- clean Ru(0001), reaction HfCp(NMe2)3 → Hf(C5H5)(NMe2)2* + NMe2* (HfCp(NMe2)3 = (cyclopentadienyl)tris(dimethylamido)hafnium) at a full inhibitor layer of methanethiol (bound by MeSH → CH3S* + ½ H2; 6.3 per nm²), 1.57 nm² slab cell, gas phase at 10 Pa: transition-state theory on r2SCAN+rVV10 (remark: not checked against measurements; from a constrained structure, not a true saddle; the final products' energy is unknown; with estimated vibrations) log10 of the net turnover frequency in s⁻¹ at 150 °C, neglecting competing reactions -44.1, log10 of the net turnover frequency in s⁻¹ at 250 °C, neglecting competing reactions -37.0, log10 of the net turnover frequency in s⁻¹ at 350 °C, neglecting competing reactions -32.2
- hydroxylated monoclinic ZrO2 (-111) surface with a bridging OH density of 4.5 nm⁻², reaction O-H* + MoO2Cl2 → O-MoO2Cl* + HCl at a full inhibitor layer of butanethiol (bound by BuSH + OH* → C4H9S* + H2O; 3.0 per nm²), less one molecule per cell,, 1.33 nm² slab cell, gas phase at 10 Pa: transition-state theory on ωB97M-V//r2SCAN+rVV10 (remark: not checked against measurements; from a constrained structure, not a true saddle; the products lie above the transition state; the separated products may be too high; with estimated vibrations) log10 of the net turnover frequency in s⁻¹ at 250 °C, neglecting competing reactions -3.9, log10 of the net turnover frequency in s⁻¹ at 400 °C, neglecting competing reactions 0.0, log10 of the net turnover frequency in s⁻¹ at 550 °C, neglecting competing reactions 2.3
- OH-terminated amorphous SiO2 (4.1 OH nm⁻²), reaction C3H9Si* + H2O → C3H10OSi + H* at a full inhibitor layer of (dimethylamino)trimethylsilane (bound by SiMe3(NMe2) + H* → SiC3H9* + C2H7N; 2.8 per nm²), 1.45 nm² slab cell, gas phase at 10 Pa: transition-state theory on optB88-vdW//r2SCAN+rVV10 (remark: r2SCAN+rVV10 missed its lab check on layers' densities and losses; one patch of a glass that a learned potential made; the loss may only thin the layer; the slab has a lower form) log10 of the net turnover frequency in s⁻¹ at 150 °C, neglecting competing reactions -13.4, log10 of the net turnover frequency in s⁻¹ at 250 °C, neglecting competing reactions -10.7, log10 of the net turnover frequency in s⁻¹ at 350 °C, neglecting competing reactions -8.9, log10 of the net turnover frequency in s⁻¹ at 450 °C, neglecting competing reactions -7.6
- OH-terminated amorphous TiO2 (4.1 OH nm⁻²), reaction [C6H5N]H* + Ti(NMe2)4 → [C6H5N]Ti(NMe2)3* + HNMe2 (Ti(NMe2)4 = tetrakis(dimethylamido)titanium) at a full inhibitor layer of aniline (bound by aniline + OH* → C6H6N* + H2O; 2.7 per nm²), 1.46 nm² slab cell, gas phase at 10 Pa: transition-state theory on optB88-vdW//r2SCAN+rVV10 (remark: not checked against measurements; one patch of a glass that a learned potential made; with estimated vibrations) log10 of the net turnover frequency in s⁻¹ at 150 °C, neglecting competing reactions -5.9, log10 of the net turnover frequency in s⁻¹ at 250 °C, neglecting competing reactions -4.2, log10 of the net turnover frequency in s⁻¹ at 350 °C, neglecting competing reactions -4.6
- OH-terminated amorphous Al2O3 (7.2 OH nm⁻²), reaction MoCl5 → MoCl4* + Cl* at a full inhibitor layer of butanoic acid (bound by nPrCOOH + OH* → C4H7O2* + H2O; 4.5 per nm²), less one molecule per cell,, 1.11 nm² slab cell, gas phase at 10 Pa: transition-state theory on optB88-vdW//r2SCAN+rVV10 (remark: not checked against measurements; no saddle was found; one patch of a glass that a learned potential made; the product can fall back, so it assumes a further step that takes 1 s; the products lie above the transition state; the reference layer relaxed to a lower form; the slab has a lower form; with estimated vibrations) log10 of the net turnover frequency in s⁻¹ at 250 °C, neglecting competing reactions -12.7, log10 of the net turnover frequency in s⁻¹ at 400 °C, neglecting competing reactions -11.4, log10 of the net turnover frequency in s⁻¹ at 550 °C, neglecting competing reactions -11.8
- clean Cu(111), reaction Ru(tmm)(CO)3 → Ru(tmm)(CO)2* + CO* (Ru(tmm)(CO)3 = tricarbonyl(trimethylenemethane)ruthenium) at a full inhibitor layer of pivalic acid (bound by tBuCOOH → C5H9O2* + ½ H2; 3.4 per nm²), less one molecule per cell,, 1.48 nm² slab cell, gas phase at 10 Pa: transition-state theory on r2SCAN+rVV10 (remark: not checked against measurements; an unconfirmed saddle; the inhibitors move aside, over an unknown barrier; the product can fall back, so it assumes a further step that takes 1 s; with estimated vibrations) log10 of the net turnover frequency in s⁻¹ at 150 °C, neglecting competing reactions 0.9, log10 of the net turnover frequency in s⁻¹ at 250 °C, neglecting competing reactions -1.1, log10 of the net turnover frequency in s⁻¹ at 350 °C, neglecting competing reactions -3.0
- amorphous WO3 with an OH density of 4.1 nm⁻², as a model of native W oxide, reaction [C2H3O2]* + HfCl4 → Cl* + [C2H3O2]HfCl3 at a full inhibitor layer of acetic acid (bound by AcOH + OH* → C2H3O2* + H2O; 3.4 per nm²), less one molecule per cell,, 1.46 nm² slab cell, gas phase at 10 Pa: transition-state theory on optB88-vdW//r2SCAN+rVV10 (remark: not checked against measurements; a structure isn't fully relaxed; from a constrained structure, not a true saddle; in the adsorbed product the ligand only bridges to the surface; one patch of a glass that a learned potential made; with estimated vibrations) log10 of the net turnover frequency in s⁻¹ at 150 °C, neglecting competing reactions -1.9, log10 of the net turnover frequency in s⁻¹ at 250 °C, neglecting competing reactions 0.6, log10 of the net turnover frequency in s⁻¹ at 350 °C, neglecting competing reactions 0.8
- clean Mo(110), reaction Ru(tmm)(CO)3 → Ru(tmm)(CO)2* + CO* (Ru(tmm)(CO)3 = tricarbonyl(trimethylenemethane)ruthenium) at a full inhibitor layer of butylphosphonic acid (bound by BuPO3H2 → PC4H10O3* + ½ H2; 5.9 per nm²), 1.54 nm² slab cell, gas phase at 10 Pa: transition-state theory on rev-vdW-DF2//r2SCAN+rVV10 (remark: not checked against measurements; a surface atom is drawn up, over an unknown barrier; from a constrained structure, not a true saddle; its electronic state is in doubt; the final products' energy is unknown; the inhibitors move aside, over an unknown barrier; with estimated vibrations) log10 of the net turnover frequency in s⁻¹ at 150 °C, neglecting competing reactions -123.3, log10 of the net turnover frequency in s⁻¹ at 250 °C, neglecting competing reactions -100.3, log10 of the net turnover frequency in s⁻¹ at 350 °C, neglecting competing reactions -84.6
- bare TiN(100) surface, reaction MoO2Br2 → MoO2Br* + Br* at a full inhibitor layer of bis(dimethylamino)dimethylsilane (bound by SiMe2(NMe2)2 → SiC4H12N* + C2H6N*; 1.1 per nm²), less one molecule per cell,, 1.78 nm² slab cell, gas phase at 10 Pa: transition-state theory on r2SCAN+rVV10 (remark: not checked against measurements; its electronic state is in doubt; the product can fall back, so it assumes a further step that takes 1 s; with estimated vibrations) log10 of the net turnover frequency in s⁻¹ at 250 °C, neglecting competing reactions -4.9, log10 of the net turnover frequency in s⁻¹ at 400 °C, neglecting competing reactions -3.6, log10 of the net turnover frequency in s⁻¹ at 550 °C, neglecting competing reactions -2.7
- NH2/NH-terminated amorphous Si3N4 (4.3 NH2/nm², 4.3 NH/nm²), reaction N-H* + AlH3(NMe3) → N-AlH2(NMe3)* + H2 (AlH3(NMe3) = trihydrido(trimethylamine)aluminium), 1.16 nm² slab cell, gas phase at 10 Pa: transition-state theory on optB88-vdW//r2SCAN+rVV10 (remark: r2SCAN+rVV10 missed its lab check on sticking probabilities; its edge-sharing tetrahedra may be unusually reactive; one patch of a glass that a learned potential made; the slab has a lower form; with estimated vibrations) log10 of the net turnover frequency in s⁻¹ at 150 °C, neglecting competing reactions -2.1, log10 of the net turnover frequency in s⁻¹ at 250 °C, neglecting competing reactions -1.6, log10 of the net turnover frequency in s⁻¹ at 350 °C, neglecting competing reactions -1.3, log10 of the net turnover frequency in s⁻¹ at 450 °C, neglecting competing reactions -1.0
- a-MoO3 with 4.1 OH/nm² (Mo native oxide model), reaction SiMe2(NMe2)2 → SiMe2(NMe2)* + NMe2* (SiMe2(NMe2)2 = bis(dimethylamino)dimethylsilane), 1.46 nm² slab cell, gas phase at 10 Pa: transition-state theory on rev-vdW-DF2//r2SCAN+rVV10 (remark: this method missed its lab check on sticking probabilities; a structure isn't fully relaxed; an electron probably moves on adsorption; one patch of a glass that a learned potential made; the adsorbed molecule is an ion; the product can fall back, so it assumes a further step that takes 1 s; with estimated vibrations) log10 of the net turnover frequency in s⁻¹ at 150 °C, neglecting competing reactions -4.2, log10 of the net turnover frequency in s⁻¹ at 250 °C, neglecting competing reactions -3.8, log10 of the net turnover frequency in s⁻¹ at 350 °C, neglecting competing reactions -4.7, log10 of the net turnover frequency in s⁻¹ at 450 °C, neglecting competing reactions -6.1
- clean W(110), reaction Al(iBu)3 → Al(iBu)2* + iBu* (Al(iBu)3 = triisobutylaluminium), 1.48 nm² slab cell, gas phase at 10 Pa: transition-state theory on rev-vdW-DF2//r2SCAN+rVV10 (remark: this method missed its lab check on sticking probabilities) log10 of the net turnover frequency in s⁻¹ at 150 °C, neglecting competing reactions 4.3, log10 of the net turnover frequency in s⁻¹ at 250 °C, neglecting competing reactions 4.2, log10 of the net turnover frequency in s⁻¹ at 350 °C, neglecting competing reactions 4.2, log10 of the net turnover frequency in s⁻¹ at 450 °C, neglecting competing reactions 4.1
- (0001) facet of wurtzite-type ZnO bearing 5.6 bridging hydroxyl (OH) groups per square nanometer, reaction MoO2Cl2 → MoO2Cl* + Cl*, 1.08 nm² slab cell, gas phase at 10 Pa: transition-state theory on HSE06-D3(BJ)//r2SCAN+rVV10 (remark: r2SCAN+rVV10 missed its lab check on sticking probabilities; a higher saddle may lie on the way; a lower path may exist; includes a rearrangement of the surface; other bonds change too; the polar slab has an unscreened field; the product can fall back, so it assumes a further step that takes 1 s) log10 of the net turnover frequency in s⁻¹ at 150 °C, neglecting competing reactions 0.4, log10 of the net turnover frequency in s⁻¹ at 250 °C, neglecting competing reactions 0.4, log10 of the net turnover frequency in s⁻¹ at 350 °C, neglecting competing reactions 0.4, log10 of the net turnover frequency in s⁻¹ at 450 °C, neglecting competing reactions 0.4
- Cl/Si(100)-(2×1) at one Cl per dimer atom, reaction Cl* + GeH4 → H* + GeH3Cl, 1.18 nm² slab cell, gas phase at 10 Pa: transition-state theory on r2SCAN+rVV10 (remark: this method missed its lab check on sticking probabilities) log10 of the net turnover frequency in s⁻¹ at 150 °C, neglecting competing reactions -17.0, log10 of the net turnover frequency in s⁻¹ at 250 °C, neglecting competing reactions -13.4, log10 of the net turnover frequency in s⁻¹ at 350 °C, neglecting competing reactions -10.9, log10 of the net turnover frequency in s⁻¹ at 450 °C, neglecting competing reactions -9.1
- Ge(100)-(2×1), with one H on each dimer atom, reaction Ge-H* + PCl3 → Ge-Cl* + PHCl2, 1.28 nm² cell, gas at 10 Pa: transition-state theory on HSE06-D3(BJ)//r2SCAN+rVV10 (remark: r2SCAN+rVV10 missed its lab check on sticking probabilities) log10 of the net turnover frequency in s⁻¹ at 150 °C, neglecting competing reactions -9.0, log10 of the net turnover frequency in s⁻¹ at 250 °C, neglecting competing reactions -7.2, log10 of the net turnover frequency in s⁻¹ at 350 °C, neglecting competing reactions -5.9, log10 of the net turnover frequency in s⁻¹ at 450 °C, neglecting competing reactions -4.9
- dimerized (100) face of Si0.5Ge0.5 (2×1 reconstruction, every dimer atom singly H-terminated), reaction Ge-H* + Ru(tmm)(CO)3 → Ge-Ru(CO)3(tmm·H)* (Ru(tmm)(CO)3 = tricarbonyl(trimethylenemethane)ruthenium), 1.22 nm² slab cell, gas phase at 10 Pa: transition-state theory on ωB97M-V//r2SCAN+rVV10 (remark: r2SCAN+rVV10 missed its lab check on sticking probabilities; from a constrained structure, not a true saddle; one random arrangement of the alloy; with estimated vibrations) log10 of the net turnover frequency in s⁻¹ at 150 °C, neglecting competing reactions -16.1, log10 of the net turnover frequency in s⁻¹ at 250 °C, neglecting competing reactions -13.2, log10 of the net turnover frequency in s⁻¹ at 350 °C, neglecting competing reactions -11.2, log10 of the net turnover frequency in s⁻¹ at 450 °C, neglecting competing reactions -9.7
- amorphous HfO2 with 6.7 OH per nm², reaction [C5H13O2Si]* + Ru(EtCp)2 → EtCp* + [C5H13O2Si]Ru(EtCp)* (Ru(EtCp)2 = bis(ethylcyclopentadienyl)ruthenium) at a full inhibitor layer of trimethoxy(propyl)silane (bound by Si(nPr)(OMe)3 + H* → SiC5H13O2* + CH4O; 2.5 per nm²), 1.19 nm² cell, gas at 10 Pa: transition-state theory on r2SCAN+rVV10 (remark: not checked against measurements; from a constrained structure, not a true saddle; one patch of a glass that a learned potential made; the final products' energy is unknown; with estimated vibrations) log10 of the net turnover frequency in s⁻¹ at 150 °C, neglecting competing reactions -51.4, log10 of the net turnover frequency in s⁻¹ at 250 °C, neglecting competing reactions -41.9, log10 of the net turnover frequency in s⁻¹ at 350 °C, neglecting competing reactions -35.5
- bare Pt(111), reaction [C2H4O]H* + MoO2Cl2 → [C2H4O]MoO2Cl* + HCl at a full inhibitor layer of ethanol (bound by EtOH → C2H5O* + ½ H2; 4.2 per nm²), 1.67 nm² cell, gas at 10 Pa: transition-state theory on optB88-vdW//r2SCAN+rVV10 (remark: not checked against measurements; an unconfirmed saddle; the reference layer relaxed to a lower form; the separated products may be too high; with estimated vibrations) log10 of the net turnover frequency in s⁻¹ at 250 °C, neglecting competing reactions 0.6, log10 of the net turnover frequency in s⁻¹ at 400 °C, neglecting competing reactions 0.5, log10 of the net turnover frequency in s⁻¹ at 550 °C, neglecting competing reactions 0.5